First-principles data

AgSrTeF (P4/nmm, tetragonal); HSE06; theoretical band gap 2.22 eV
NaCr₃Se₅ (sodium chromium selenide) (Cm, monoclinic); PBE; theoretical band gap 0.28 eV